Hg₃Lu₂Y [P4/mmm] was studied in LAK, where its calculated VBM–CBM gap equals 0.0 eV. Pb2SnSiSb4 [I-4] (at 3 GPa) was studied in optB88-vdW, where its calculated VBM–CBM gap equals 0.0 eV. Within HSE06 hybrid DFT, Al₇NiCo₂Ru₄ [C2/m] is found to have a calculated VBM–CBM gap of 0.0 eV. Within GGA-PBEsol, In₂CO [R3̄m] (+1.6% (0001) biaxial strain) is found to have a calculated VBM–CBM gap of 0.0 eV. Within DFT-LDA, Ga₅InTe₃Se₃ [Cm] (biaxially strained by +1% in the (001) plane, cell otherwise fixed) is found to have a calculated VBM–CBM gap of 0.8 eV. SeO2 [Pmc21] (at 4 GPa) was studied in B1WC, where its calculated VBM–CBM gap equals 5.2 eV. Within DFT-LDA, Mn₂GeSe₄ [I4̄2m] (-2.4% strain along [001], no Poisson relaxation) is found to have a calculated VBM–CBM gap of 0.5 eV. Within HSE06 hybrid DFT, MgGeTeO₆ [P312] (in the CdGeTeO₆ lattice) is found to have a calculated VBM–CBM gap of 4.2 eV.